DFT results

We ran r2SCAN meta-GGA on Ti3CN2 in Immm and found that its ρ(300 K) for 8 nm × 8 nm wire (r2SCAN, SOC-corrected where applicable) is 18.9 μΩ cm, its Drude momentum relaxation time of electrons at 300 K in r2SCAN, with any spin-orbit coupling correction included is 8.1 fs, its Ziman resistivity ρe-ph at T = 77 K (r²SCAN plus SOC correction, if any) is 0.80 μΩ cm, its r2SCAN plasma energy including any spin-orbit correction is 6.28 eV, its temperature coefficient of the phonon-limited resistivity at 300 K (r2SCAN, with any spin-orbit correction) is 0.479 % per K and its ratio of worst-direction to best-direction resistivity in r2SCAN, after any SOC correction is 1.39.

When Na4GaAl2Si3O12I(100) in Cc, #9 is calculated with r2SCAN meta-GGA (remark: perhaps lowered by a distortion), the surface energy per unit area is 1.07 J m⁻².

When scheelite-type BaMoO4 in I41/a is calculated with Boltzmann equation in the hybrid HSE06, the coherence fraction κC/κL at 300 K (HSE06, BTE) is 10.84 %, the HSE06 Boltzmann-transport lattice thermal conductivity anisotropy (highest/lowest direction) at 300 K is 1.20, the HSE06 Boltzmann-transport lattice thermal conductivity κl along the poorest-conducting direction at 300 K is 1.90 W/m·K, the mode-averaged relative phonon linewidth ⟨Γ/ω⟩ (HSE06 + BTE, 300 K) is 2.51 % and the orientation-averaged phonon thermal conductivity at 300 K calculated with the HSE06 hybrid functional is 2.16 W/m·K.

We ran r2SCAN meta-GGA on Hf6In2N in P-3m1 and found that its average volume per atom is 19.4 Å³ per atom.

We ran PBEsol+DMFT at 600 K with a fixed double counting, paramagnetic, with an assumed rate for phonons on L12 FeNi3 (double counting: fixed, bands: pbesol, kelvin: 600) and found that its DMFT resistivity in the paramagnetic state at 600 K is 94 μΩ cm.

When intermetallic La2Cu2Sn in P4/mbm, #127 is calculated with r2SCAN meta-GGA, the E_f is -0.45 eV/atom.

We ran r2SCAN meta-GGA on the bismuth platinum telluride BiPtTe in P213, #198 and found that its width of the photon-energy range with indefinite permittivity is 0.00 eV, its C* value in CIELAB colour space is 4, its color coordinate L* is 78, its a* is 2, its CIE b* is -3 and its minimum ħω_p over polarizations is 3.85 eV.

We ran HSE06 hybrid DFT on the potassium magnesium arsenide KMgAs in P4/nmm, #129 and found that its calculated smallest direct gap is 1.95 eV, its calculated electronic band gap Eg with SOC included is 1.83 eV, its calculated density is 2.84 g/cc and its decomposition energy (negative if stable) is -119 meV/atom.